We ran r²SCAN on Na₃P₄ (#167) and found that its volume is 23.4 Å³/atom.
We ran r2SCAN+rVV10 on C9H16ClNO5 (P-1) and found that its quadrupole coupling size (Cl) is 6.51 MHz and its highest NQR line (Cl) is 3.41 MHz.
We ran r²SCAN on C15 SrRh₂ and found that its colour CIELAB (L*) is 86, its colour CIELAB (a*) is -3, its colour CIELAB (b*) is 11 and its colour CIELAB (C*) is 11.
We ran r²SCAN on In₈Sn₃ (#12) and found that its interband ε2 (0.5 eV) is 112, its interband ε2 (0.75 eV) is 59, its interband ε2 (1 eV) is 45, its interband ε2 (1.25 eV) is 38, its interband ε2 (1.5 eV) is 38 and its interband ε2 (2 eV) is 22.
When Y2Pd4Ga3 (Cmce) is calculated with r²SCAN, the colour CIELAB (L*) is 78, the colour CIELAB (a*) is 2, the colour CIELAB (b*) is 8 and the colour CIELAB (C*) is 8.
We ran r²SCAN on Sr₂Pd₃AgAl₄ (#115) and found that its interband ε2 (3 eV) is 4.0 and its interband ε2 (5 eV) is 4.6.
When Cr₃CoAs₄ (#10) is calculated with r²SCAN, the site moments (Co) is 0.87 μB.
We ran r²SCAN on ScCrRu₄Ga₂ (#123) and found that its absorption of a small sphere in water (400 to 700 nm) is 9.4 μm²/μm³ and its absorption of a small sphere in water (700 to 1350 nm) is 3.0 μm²/μm³.
When Ti₃Pt₂Si₃ (#63) is calculated with r²SCAN, the mean Bader charge (Ti) is 1.38 e, the mean Bader charge (Pt) is -1.95 e and the mean Bader charge (Si) is -0.08 e.
When C17H10ClN3O2 (P-1) is calculated with r2SCAN+rVV10, the nearest neighbours (C–H) is 1.08 Å, the nearest neighbours (C–O) is 1.21 Å, the nearest neighbours (N–N) is 1.30 Å, the nearest neighbours (C–C) is 1.36 Å, the nearest neighbours (C–N) is 1.36 Å and the nearest neighbours (C–Cl) is 1.74 Å.
We ran r²SCAN on LaTiNbGe₂ (#119) and found that its log moment slope with log volume is 1.37 and its hydrostatic bulk modulus is 104 GPa.
When K₂NaPuBr₆ (#14) is calculated with r2SCAN+rVV10, the volume is 32.8 Å³/atom.